Computed values

We ran r2SCAN on HSE06 geometries on Mg_Si-O_N in beta-silicon nitride (P63/m) (charge 0, spin 1/2, on the N site with 3 Si at a mean 1.74 Å, about C1 symmetry, nucleus: Si with 4 N at 1.73 to 1.74 Å, 3.34 Å from the atom with the most spin) and found that its Voronoi spin population of the atom is 0.000 electrons.

When a freestanding 1.05 nm (110) film of rhodium aluminide (Pm-3m) (5 atomic layers, with 8 N atoms/nm² adsorbed in an ordered layer on the top face) is calculated with PBEsol on rescaled r2SCAN geometries (remark: not checked against measurements), the [E(slab + n N) − E(slab) − (n/2) E(N2)]/n without ZPE is 0.60 eV.

We ran r2SCAN+rVV10 on the reaction Hf-O + CH3OH → Hf-OCH3 + H-O of one molecule with one Hf-O bond in a-HfO2 (at one 2.2 Å bond picked as typical, with the attacked Hf bonded to 8 O, and the leaving O to 3 Hf at angles of 103° and 144° to the bond, with the molecule beside it, before it reacts) (remark: a learned potential made the glass; other bonds change too) and found that its d(Hf–O) between the attacked and leaving atoms is 2.20 Å, its internuclear distance r between the attacked hafnium and the oxygen of the attacking molecule is 3.66 Å, its distance between the attacking molecule's oxygen and the transferring hydrogen is 1.06 Å and its O(leaving)–H(transferred) distance is 4.27 Å.

We ran DD-r2SCAN on H_i in HZO (Pc) (net spin 1 μB at charge 0 and 0 μB at charge -1) (remark: one charge is never the lowest (negative U)) and found that its mass-weighted displacement ΔQ between charge states 0 and -1 is 5.65 amu^½ Å and its maximum displacement of any atom between the q = 0 and q = -1 geometries is 0.64 Å.

Experimentally, Si (Fd-3m) has a defect level below the conduction band of 0.35 eV (for Re, donor, probably interstitial). When Re_i in diamond cubic silicon (in its lowest form at each charge) is calculated with HSE06, the (+/0) thermodynamic transition level above the valence band edge is 0.77 eV, the pressure coefficient of the (+1/0) charge transition level with respect to the valence band edge is -11 meV/GPa and the shift per unit pressure of the (+1/0) trap depth measured from the conduction band edge, E_C − E_T is -7 meV/GPa.

We ran LAK on r2SCAN geometries on a Zn atom (bonded to 4 O; 3.57 Å from the defect) at interstitial H (charge +1; as a hydroxyl; nearest metals In at 2.5 Å, In at 2.7 Å, In at 2.7 Å, In at 2.9 Å and Ga at 2.9 Å) in amorphous In-Ga-Zn-O (In:Ga:Zn = 3:2:1) (remark: such values missed their lab check; a learned potential made the glass) and found that its ⁶⁷Zn NMR quadrupolar coupling parameter C_Q is 21.5 MHz.

We ran RPBE ΔSCF on r2SCAN+rVV10 geometries on a surface Ti atom (bonded to 6 N; 3.6 Å below the surface's top heavy atom; one of 12 alike) of TiN(111), with a full layer of O in the places of the next N, and H on one O in three (remark: its lab check passed, but had no case like this; an idealized termination; its calibration, in a metal, may not carry over) and found that its BE(Ti 2p3/2) relative to the Fermi edge with single-line experimental calibration is 454.65 eV.

We ran LAK ΔSCF on r2SCAN geometries on an O atom (neighbours Zn at 1.90 Å (which has 4 O), Zn at 1.96 Å (4 O), In at 2.15 Å (5 O), In at 2.51 Å (6 O); 2.7 Å from the defect) at an O vacancy holding one H (charge +1; as H on metal; the missing O was bonded to 3 In and 1 Zn; nearest metals In at 1.9 Å, In at 2.5 Å, Zn at 2.6 Å, In at 2.7 Å and In at 3.3 Å) in amorphous In-Ga-Zn oxide (In:Ga:Zn = 2:1:1) (remark: not checked against measurements; a learned potential made the glass; includes a lasting rearrangement of the glass; without the cell's charged background, about 0.2 eV higher per unit of positive charge) and found that its O 1s core-level binding energy shift relative to the O average in the defect-free film is 0.08 eV.

We ran optB88-vdW//rev-vdW-DF2 on the surface step NH3* + F* → NH2* + HF* on the (111) face of iridium (remark: the same calculation in rev-vdW-DF2 missed its lab check; a lower minimum lies just before the saddle) and found that its activation barrier with respect to the separately adsorbed reactants is 0.86 eV.

We ran r2SCAN ΔSCF on r2SCAN+rVV10 geometries on a surface Mo atom (bonded to 10 Mo, and to N and Ta of the adsorbate; 0.2 Å above the adsorbate-free surface's top heavy atom; one of 3 alike) beside intact adsorbed Ta(NMe2)5 on clean Mo(110) surface (coverage 0.89 per nm²) (remark: its lab check passed, but had no case like this; partly dissociated, with a bond stretched by over 18%; at best metastable, as a reacted form is lower) and found that its BE(Mo 3d5/2) relative to the Fermi edge with single-line experimental calibration is 227.79 eV, its Mo 3d5/2 binding energy shift relative to the substrate peak is -0.10 eV, its Mo 3d5/2 core-level shift excluding final-state screening, relative to the same line of the substrate is -0.02 eV and its final-state contribution to the Mo 3d5/2 core-level shift relative to the substrate peak is -0.08 eV.

We ran HSE06-D3(BJ)//r2SCAN+rVV10 on the reaction [C4H12NSi]* + Ru(tmm)(CO)3 → [C4H12NSi]Ru(tmm)(CO)2* + CO (Ru(tmm)(CO)3 = tricarbonyl(trimethylenemethane)ruthenium) at a full inhibitor layer of bis(dimethylamino)dimethylsilane (bound by SiMe2(NMe2)2 + H* → SiC4H12N* + C2H7N; 2.0 per nm²) on amorphous TiO2 surface with an OH density of 4.1 nm⁻² (1.46 nm² cell) (remark: not checked against measurements; one patch of a glass that a learned potential made) and found that its reaction energy with the products still adsorbed, referenced to the separated reactants is 0.45 eV and its net reaction energy with reactants and products at infinite separation is 0.66 eV.

We ran RPBE//rev-vdW-DF2 on a layer of adsorbed CN on Si-terminated HfSi(210) (lattice parameters b < c < a) (1.07 nm² cell) (remark: not checked against measurements; the surface itself rearranges; at best metastable in rev-vdW-DF2) and found that its mean formation energy per adsorbate at 9.4 per nm², referenced to CH4(g), NH3(g) and H2(g) is 3.19 eV.

When the gas-phase ligand exchange SiH2Cl2 + Al(N(CH3)2)3 → SiH2ClN(CH3)2 + Al(N(CH3)2)2Cl is calculated with ωB97X-D3(BJ), the Si–Cl interatomic distance for the bond that reacts in the first reactant is 2.04 Å, the Mayer bond order (MBO) of the reactive Si–Cl bond in the first reactant is 1.18, the q(Si) (Hirshfeld, reactant 1) is 0.35 e, the reacting Al-N bond distance in reactant 2 is 1.78 Å, the Mayer bond order of the reacting Al-N bond in the second reactant is 1.11 and the q(Al) (Hirshfeld, second reactant) is 0.58 e.

When the gas-phase reaction Cu(P(CH3)3)Cp → Cu(P(CH3)3) + Cp is calculated with a collision-limit estimate on ωB97M(2)//PBE0-D3(BJ) with Lindemann falloff (remark: not checked against measurements), the log10 of the upper limit to the rate constant in s⁻¹ at 300 °C in 100 Pa of N2 is -15.3.

When Gd-substituted wurtzite GaN (8.33% cation-site substitution) ((0001) film at -1% biaxial strain, one quasi-random Ga44Gd4N48 cell) is calculated with PBEsol (remark: not checked against measurements), the a-axis lattice parameter is 3.207 Å and the lattice constant c is 5.262 Å.

We ran r2SCAN on r2SCAN+rVV10 geometries on the reaction Si-O + H2S → Si-SH + H-O of one molecule with one Si-O bond in a-SiO2 (at one 1.64 Å bond picked for a low product, with the attacked Si bonded to 4 O, and the leaving O to 2 Si at an angle of 128° to the bond) (remark: not checked against measurements; a learned potential made the glass) and found that its ΔE(free molecule + empty glass → pre-reaction complex) is -0.07 eV.